Task: estimate the optB88-vdW result for HfNbC in R3m (on the lattice of TiNbC).
Answer: density of states within about 0.2 eV of the Fermi level 0.661 states/eV per atom and mean Fermi velocity 3.805 10⁵ m/s

Q: What does HSE06+D3(BJ) give for Hf3Te2 in I4/mmm?
A: The density of states within about 0.2 eV of the Fermi level is 0.319 states/eV per atom.

Q: What does PBEsol give for the calcium cadmium zinc selenide CaCd₂ZnSe₄ in R3m (remark: without LO-TO splitting)?
A: The top optical phonon is 253 cm⁻¹.

Task: estimate the r2SCAN result for MoCoPt2 in Cmcm.
Answer: volume 14.3 Å³ per atom